r2SCAN predicts that CrNbO4 (I-4m2) (-0.5% biaxial strain in the (110) plane) has a cell volume per atom of 11.9 A^3/atom.
PBEsol predicts that InGaAl2O6 (R3) (R3 order with 75% unlike pairs) has a cell volume per atom of 9.8 A^3/atom.
LDA predicts that ordered Ga0.25Al0.75N (Cm) has a cell volume per atom of 10.4 A^3/atom.
LDA gives Pb4SnS3Te2 (I4mm) a cell volume per atom of 27.9 A^3/atom.
GFN1-xTB (tight binding) predicts that WMoSe4 (P-6m2) (-2.25% uniaxial strain along [0001]) has a cell volume per atom of 19.0 A^3/atom.
PBE+U gives NaCuMnO2 (Pnma) a cell volume per atom of 13.5 A^3/atom.
r²SCAN+rVV10 predicts that Ge2CO6 (C222) has a cell volume per atom of 12.9 A^3/atom.
PET-MAD-S 1.6 (machine-learned potential) gives ordered Ge0.625Si0.375 (P3m1) a cell volume per atom of 21.8 A^3/atom.